Crystal, Space group, Functional, Result
La2Zn4InAl3, P-4m2, DFT-r2SCAN, NN Zn–Al separation 2.49 angstrom; NN Zn–In separation 2.69 angstrom; NN La–Al separation 3.32 angstrom
In2Se5, C2/c, r2SCAN+rVV10, closest Se–Se contact distance 2.38 angstrom; NN In–Se separation 2.54 angstrom